First-principles data

Q: What does r²SCAN+rVV10 give for a surface Ga atom (bonded to 3 N, and to C of the adsorbate; 0.1 Å above the adsorbate-free surface's top heavy atom) beside intact adsorbed AlMe3 on clean (10-10) surface of GaN (at a coverage of 1.01/nm²) (remark: partly dissociated, with a bond stretched by over 18%; at best metastable, as a reacted form is lower)?
A: The Ga-N bond length (min) is 1.87 Å, the longest Ga–N bond length is 2.01 Å and the Ga–C bond length to the adsorbate is 2.00 Å.